Calculated properties

Formula & System & Functional & Remark & Result \\
\hline
bare Cu(111) & one impact of a neutral 50 eV Ar atom, incident at 30° from the normal, on a line that passes 0.53 Å from Cu at the top and 1.92 Å from Cu at the top, slab at 0 K, depths below the host's highest atom, negative above it & r2SCAN molecular dynamics & one trajectory, not a mean & slab kinetic energy at 0.8 fs 0.00 eV; slab kinetic energy at 5 fs 0.00 eV; slab kinetic energy at 9.2 fs 0.00 eV; slab kinetic energy at 13.4 fs 0.00 eV; slab kinetic energy at 17.6 fs 0.02 eV; slab kinetic energy at 22.1 fs 0.64 eV \\
bare Si(100), with buckled dimers (p(2×2)) & one impact of a neutral 50 eV Ar atom, incident at 55° from the normal, on a line that passes 1.52 Å from Si 0.7 Å below the top and 1.34 Å from Si 1.4 Å below the top, slab at 0 K, depths below the host's highest atom, negative above it & r2SCAN molecular dynamics & one trajectory, not a mean & slab kinetic energy at 290.8 fs 8.22 eV; slab kinetic energy at 332.8 fs 7.15 eV \\